r2SCAN on HSE06 geometries predicts that the magnesium-vacancy pair (Mg_Al–v_Al) in wurtzite AlN [P6_3mc] (charge -1, spin 3/2, about Cs symmetry, nucleus: N with 3 Al at 1.86 to 1.89 Å, 3.49 Å from the atom with the most spin, mean of 2 alike) has a CQ(¹⁴N) of 4.85 MHz and a Voronoi spin population of the atom of 0.730 electrons.
LAK on r2SCAN geometries gives an O atom (bonded to 3 In and 1 Ga; 2.48 Å from the defect) at an O vacancy holding one H (charge -1; as H on metal; the missing O was bonded to 3 In and 1 Ga; nearest metals Ga at 1.9 Å, In at 2.4 Å, In at 2.6 Å, In at 2.7 Å and In at 3.1 Å) in amorphous In-Ga oxide (In:Ga = 1:1) (remark: such values missed their lab check; a learned potential made the glass; it may ionize in a larger cell; metals trap two of the electrons, and in HSE06 such forms are almost never as stable as charge +1; includes a lasting rearrangement of the glass; the sign means little, as η is near 1) a ¹⁷O NMR quadrupolar coupling parameter C_Q of -2.76 MHz.
r2SCAN ΔSCF on r2SCAN+rVV10 geometries predicts that an N atom (in C11H25HfN3; bonded to H, 2 C and Hf; donating an H bond to O) of reacted HfCp(NMe2)3 (turned into C11H25HfN3 (with H2 from the slab, on O)) on hydroxylated β-Ga2O3(010) (5.8 terminal OH/nm², 5.8 bridging OH/nm²) (coverage 0.73 per nm²) (remark: its lab check passed, but had no case like this; other products may be lower) has a BE(N 1s) relative to E_vac of the surface prior to adsorption (single-line experimental calibration) of 404.93 eV.
r2SCAN-D4//ωB97X-D3(BJ) gives the gas-phase protolysis RuO(NH2)2F2 + NH3 → RuO(NH2)3F + HF (remark: the same calculation in ωB97M-V missed its lab check on transition metals' reaction enthalpies) an enthalpy change of the reaction at 298 K of 5.7 kJ mol⁻¹.
DFT (r2SCAN) predicts that N_O near the a-HfO2/a-InGa3Zn2O8 interface (1.5 Å into the amorphous InGa3Zn2O8 from interface 1, at a site bonded to 2 Ga + 1 Hf) (remark: one site in one model; includes a wider rearrangement of the stack; not converged with the cell's size; the same calculation in HSE06 missed its lab check) has an effective electron correlation energy, U_eff, of the defect in charge state 0 of -1.16 eV.
RPBE//rev-vdW-DF2 predicts that the reaction CH3CH2CH2CH2* → CH3CH2CH2CH* + H* on Al/Cu-terminated θ-CuAl2(101) has an Ea from the adsorbed reactant of 1.36 eV.
optB88-vdW on rev-vdW-DF2 geometries gives an ordered monolayer of the sulfonic acid C6H6O3S (R-SO3H → RSO3* + ½ H2, R = phenyl) on clean TiN(100) surface (3.2 molecules per nm², 2 per cell) (remark: not checked against measurements) a reaction energy per molecule relative to the uncoated surface and gas-phase molecules (negative = favorable) of -3.33 eV.
DLPNO-CCSD(T)/CBS//B3LYP-D4 plus ωB97M-V/SMD solvation predicts that HF-mediated In–P bond scission in the InP model cluster In(OH)2(H2O)-PH2 in water (no further explicit waters, etchant at 1 mol/L, a path on which the metal first binds the new group) (remark: this method missed its lab check; the metal has fewer neighbors than in many solids, so may react far more easily than its film; the metal may hold too few waters; ωB97M-V's barriers on metals are below measured ones) has a common logarithm of the transition-state theory (TST) rate per bond per second in 1 molar etchant at 25 °C of -6.8.